Simulation summary

r2SCAN+rVV10 gives CsCr2F6 in #74 (remark: the magnetic order is undecided) a largest atom-resolved magnetic moment of 2.88 μB, a saturation magnetic polarisation J_s of 0.58 T, a Fermi-level spin polarization magnitude of 100 % and a ferromagnetic stabilization energy relative to the lowest competing magnetic order of 3 meV per magnetic atom.